[GGA-PBEsol] ordered LuSb₀.₇₅P₀.₂₅ (space group Pm3̄m): heat of formation = -1.1 eV per atom